{"compound": "missing oxygen atom near the interface of o-HfO₂(100) on a-SiO₂", "system": "3.0 Å into the orthorhombic HfO2 from interface 2, at a site bonded to 4 Hf", "method": "HSE06", "remark": "one site in one model; a metastable level; this method missed its lab check", "vertical charge transition level (+1 → 0, at the charge-+1 geometry) above the valence band edge of orthorhombic HfO₂ [eV]": 5.11, "reorganization energy in the final charge state, q = +1 → 0 [eV]": 1.10, "vertical charge transition level (0 → +1, at the charge-0 geometry) above the valence band edge of orthorhombic HfO₂ [eV]": 2.83, "reorganization energy in the final charge state, q = 0 → +1 [eV]": 1.18, "configuration-coordinate difference ΔQ between the +1 and 0 charge states [amu^½ Å]": 4.0}